Simulation summary

dimerized Si(100) (2×1) with a monolayer of H, one on each dimer atom, surface Si atom (bonded to H and 2 Si, and to O of the adsorbate; 0.1 Å above the adsorbate-free surface's top heavy atom) beside reacted EtCOOH (inserted into a surface Si-Si bond), adsorbed at an areal density of 0.85/nm²
functional: PBEsol ΔSCF on r2SCAN+rVV10 geometries
remark: other products may be lower
Si 2p3/2 binding energy (referenced to the vacuum level of the adsorbate-free surface, calibrated to one measured line): 104.99 eV
XPS chemical shift of Si 2p3/2 from the substrate component: 1.00 eV

bare (0001) face of beta-Si<sub>3</sub>N<sub>4</sub>, surface Si atom (bonded to 3 N, and to Cl of the adsorbate; 0.3 Å below the adsorbate-free surface's top heavy atom; Si-N 1.69 to 1.75 Å, Si-adsorbate Cl 2.17 Å) beside intact adsorbed AlCl3, adsorbed at an areal density of 0.67/nm²
functional: r2SCAN ΔSCF on r2SCAN+rVV10 geometries
remark: its lab check passed, but had no case like this; the surface is metastable, as it has a lower form; at best metastable, as a reacted form is lower
Si 2p3/2 binding energy (referenced to the vacuum level of the adsorbate-free surface, calibrated to one measured line): 108.12 eV
XPS chemical shift of Si 2p3/2 from the substrate component: 1.31 eV
Si 2p3/2 BE shift from the substrate line (initial-state part only): 1.33 eV
final-state contribution to the Si 2p3/2 core-level shift relative to the substrate peak: -0.02 eV

amorphous SiO2 with 4.1 Si-CH3 per nm², surface Si atom (bonded to 2 O and C, and to F of the adsorbate; 1.9 Å below the adsorbate-free surface's top heavy atom) beside reacted BF3 (split into CH3BF2 (with CH3 from the slab, with no bond to the surface) and F (on Si)), coverage 0.69 per nm²
functional: HSE06 ΔSCF on r2SCAN+rVV10 geometries
remark: its lab check passed, but had no case like this; one small patch, and a learned potential made the glass; other products may be lower
Si 2p3/2 binding energy (referenced to the vacuum level of the adsorbate-free surface, calibrated to one measured line): 107.77 eV
XPS chemical shift of Si 2p3/2 from the substrate component: -0.33 eV

TiSi<sub>2</sub>(001) (Strukturbericht C54, clean surface), Si atom (bonded to 3 C and Cl) of intact adsorbed SiMe3Cl, adsorbed at an areal density of 0.64/nm²
functional: PBEsol ΔSCF on r2SCAN+rVV10 geometries
remark: its lab check passed, but had no case like this; the thin slab distorts; the surface is metastable, as it has a lower form; at best metastable, as a reacted form is lower
Si 2p3/2 binding energy (referenced to the Fermi level, calibrated to one measured line): 101.97 eV
XPS chemical shift of Si 2p3/2 from the substrate component: 2.81 eV

bare Pnma-NiSi(010) (shortest cell edge along b), surface Si atom (bonded to 4 Ni, and to O of the adsorbate; 0.1 Å above the adsorbate-free surface's top heavy atom) beside adsorbed atomic O, adsorbed at an areal density of 0.89/nm²
functional: r2SCAN ΔSCF on r2SCAN+rVV10 geometries
remark: its lab check passed, but had no case like this; the thin slab distorts; the surface is metastable, as it has a lower form; a bond of the surface opens
Si 2p3/2 binding energy (referenced to the Fermi level, calibrated to one measured line): 99.77 eV
XPS chemical shift of Si 2p3/2 from the substrate component: 0.20 eV
Si 2p3/2 BE shift from the substrate line (initial-state part only): 0.23 eV
final-state contribution to the Si 2p3/2 core-level shift relative to the substrate peak: -0.03 eV

uncovered (111) face of CoSi<sub>2</sub> with a terminal silicon–cobalt–silicon trilayer, surface Si atom (bonded to H, 3 Co and 2 Si; level with the adsorbate-free surface's top heavy atom) beside reacted H2 (split into 2 × H (on Co and Si)), adsorbed at an areal density of 0.91/nm²
functional: PBEsol ΔSCF on r2SCAN+rVV10 geometries
remark: its lab check passed, but had no case like this; other products may be lower
Si 2p3/2 binding energy (referenced to the Fermi level, calibrated to one measured line): 99.12 eV
XPS chemical shift of Si 2p3/2 from the substrate component: -0.45 eV

uncovered (0001) face of ruthenium, Si atom (in C8H20N2Si; bonded to 2 N, and to 2 Ru of the surface) of reacted SiH2(NEt2)2 (split into C8H20N2Si (on Ru) and 2 × H (on Ru)), adsorbed at an areal density of 0.63/nm²
functional: r2SCAN ΔSCF on r2SCAN+rVV10 geometries
remark: its lab check passed, but had no case like this; other products may be lower
Si 2p3/2 binding energy (referenced to the Fermi level, calibrated to one measured line): 100.26 eV

bare AlN(10-10), Si atom (in C3H9Si; bonded to 3 C, and to N of the surface) of reacted SiMe4 (split into C3H9Si (on Al and N) and CH3 (on Al)), coverage 1.08 per nm²
functional: r2SCAN ΔSCF on r2SCAN+rVV10 geometries
remark: its lab check passed, but had no case like this; other products may be lower
Si 2p3/2 binding energy (referenced to the vacuum level of the adsorbate-free surface, calibrated to one measured line): 105.85 eV